formula & symmetry & system & functional & remark & result \\
\hline
vacancy on the Si site near the SiO₂-on-4H-SiC(112̄0) interface & - & 4H-SiC, 0.7 Å in from interface 1, bonding 3 C + 1 O & HSE06 hybrid DFT & one site in one model; the defect moves or rebonds away from this site; this method missed its lab check & C1̄3 A_iso for the atom with the most unpaired spin in the +1 charge state 111.1 MHz \\
amorphous indium zinc oxide with an atomic In:Zn ratio of 1:2 & - & Zn atom (bonded to 4 O at 1.92 to 2.03 Å), quenched structure 4, no defects & r2SCAN with semicore states & such values missed their lab check; a learned potential made the glass & ⁶⁷Zn NQCC (C_Q) 21.2 MHz \\
Ni1 Si1 & Pnma & Be replacing Ni & r2SCAN meta-GGA & - & QTAIM atomic charge q(Be) 1.49 e; Be magnetic moment 0 μ_B; relaxation volume ΔV_rel 0.4 Å^3; minimum Be-Si distance 2.30 Å; minimum Be-Ni distance 2.56 Å \\
titanium-doped HfO₂ in the polar Pca2_1 phase, Ti on 6.25% of cation sites & - & +2% biaxially strained (001) film, disorder represented by a single Hf₃₀Ti₂O₆₄ SQS, concerted polarization flip via Pbcm as the oxygens pass between cations from one side of their plane to the other & r2SCAN meta-GGA & not checked against measurements & ferroelectric switching barrier 190.1 meV per formula unit; energy difference between the reversed and initial states at fixed dopant positions 0.1 meV per formula unit; Psp (half the switching charge along c) 77.4 μC/cm2 \\
Ru(0001)-p(2×2)-O (θ = 1/4, hcp sites) & - & Mo atom (bonded to 3 C, and to O and 3 Ru of the surface) of intact adsorbed Mo(C6H6)2, adsorbed at a surface density of 0.99 × 10¹⁴ per cm² & r2SCAN ΔSCF on r2SCAN+rVV10 geometries & its lab check passed, but had no case like this; partly dissociated, with a bond stretched by over 18%; its calibration, in a metal, may not carry over; at best metastable, as a reacted form is lower; a bond of the surface opens; less sure for a transition metal in a compound & Mo 3d5/2 core-level binding energy (CLBE, Fermi-level reference, aligned to one measured peak) 228.08 eV \\
reaction (Cp)* → CHCHCHCHCH* on Al-terminated NiAl(100) & - & - & harmonic transition-state theory on RPBE//rev-vdW-DF2 & - & log₁₀ of the forward rate constant kf (s⁻¹) at 200 °C -3.2; log₁₀ of the forward rate constant kf (s⁻¹) at 300 °C -0.3; log₁₀ of the forward rate constant kf (s⁻¹) at 400 °C 1.8; decadic logarithm of the backward rate coefficient in s⁻¹ at 300 °C 0.9 \\
gaseous TeCl(NEt2) & - & name: chloro(diethylamido)tellurium & G0W0@ωB97X-D3(BJ)//ωB97X-D3(BJ) & not checked against measurements & IE of occupied level 8, numbered from the top with degenerate levels merged 13.0 eV; IE of occupied level 9, numbered from the top with degenerate levels merged 13.4 eV; IE of occupied level 10, numbered from the top with degenerate levels merged 13.9 eV; IE of occupied level 11, numbered from the top with degenerate levels merged 14.6 eV; IE of occupied level 12, numbered from the top with degenerate levels merged 15.9 eV; IE of occupied level 13, numbered from the top with degenerate levels merged 16.3 eV \\
amorphous multicomponent oxide with In, Ga and Zn cations in a mole ratio of 1:4:1 & - & Ga atom (bonded to 4 O; 3.80 Å from the defect) at an O vacancy (charge 0; the missing O was bonded to 3 Ga; nearest metals Ga at 1.5 Å, Ga at 1.6 Å, Ga at 2.6 Å, Ga at 3.5 Å and Zn at 3.5 Å) & r2SCAN meta-GGA & not checked against measurements; a learned potential made the glass; with the core hole its sign may differ & initial-state Ga 1s core-level shift (CLS) from the mean Ga binding energy in the defect-free film 0.08 eV; initial-state Ga 1s core-level shift (CLS) from the same atom's binding energy in the pristine structure 0.01 eV \\
an O vacancy with added N near the interface of amorphous La2O3 on amorphous SiO2 & - & 0.5 Å into the amorphous La2O3 from interface 1 & HSE06 hybrid DFT & one site in one model; not checked against measurements & binding energy of N relative to a free N atom (positive if bound), charge state +1 before and after binding 5.07 eV; binding energy of N relative to a free N atom (positive if bound), charge state 0 before and after binding 4.87 eV; binding energy with respect to atomic N (positive = exothermic binding) at EF = EV + Eg/2 of amorphous La₂O₃ 5.58 eV; binding energy of N relative to a free N atom (positive if bound), Fermi level at the CBM of amorphous La₂O₃ 7.94 eV \\
amorphous GeS2 & - & one H2O molecule, at one cell's bottleneck, in a ring of 9 Ge and 9 S atoms, centred 2.72 Å from the nearest atom of the undisturbed glass, closest contact H to S 2.31 Å & PBE0-D3(BJ) on r2SCAN+rVV10 geometries & not checked against measurements; a learned potential made the glass; a lower path may be missing & permeation barrier (highest point on the lowest-barrier path through the glass, relative to the free gas) -0.13 eV; activation energy for diffusion, from the most stable site to the top of the easiest path through the glass 0.49 eV \\
silicon (100) surface (2×1) whose dimers each carry one hydrogen atom and one OH group, with all the groups on the same side of the row & - & F atom (in a molecule with no bond to the surface; bonded to Cl) of intact adsorbed ClF3, adsorbed at a surface density of 0.85 × 10¹⁴ per cm² & r2SCAN ΔSCF on r2SCAN+rVV10 geometries & not checked against measurements; the surface is metastable, as it has a lower form; at best metastable, as a reacted form is lower & initial-state part of the F 1s shift (relative to F bonded to Cl in gaseous ClF3, 1.61 Å from its heavy neighbour) -1.58 eV \\
Cl⁻ + YCl(NiPr₂)⁺ (rearranged) ion-pair channel of gas-phase YCl₂(NiPr₂) under electron impact & - & - & B2GP-PLYP-D3(BJ)//ωB97X-D3(BJ) & not checked against measurements & thermodynamic threshold (T = 0 K) 7.27 eV \\